DFT results

bare TiC(100) versus methylated amorphous SiO2 (a model of SiOCH), with 2.8 Si-CH3 and 1.4 OH per nm², initial uptake of tricarbonyl(2,3-dimethylbutadiene)ruthenium with no inhibitor, 10 Pa precursor partial pressure by transition-state theory on r2SCAN+rVV10 (no better than guessing on published processes) (remark: this method missed its lab check on sticking probabilities; first steps on ideal surfaces, not a film's selectivity; one patch of a glass that a learned potential made; the limits are for a further step that takes 1 s or no time; the slab may have a lower form; this approach missed its lab check on selectivity; uptake on SiOCH may be too low; uptake on TiC(100) may be too high) → lower-bound log₁₀ uptake-rate ratio, TiC(100)/SiOCH, at 250 °C 11.9, lower-bound log₁₀ uptake-rate ratio, TiC(100)/SiOCH, at 350 °C 8.5, upper estimate of the log10 relative uptake rate, TiC (100) versus SiOCH, at 250 °C 13.5, upper estimate of the log10 relative uptake rate, TiC (100) versus SiOCH, at 350 °C 13.5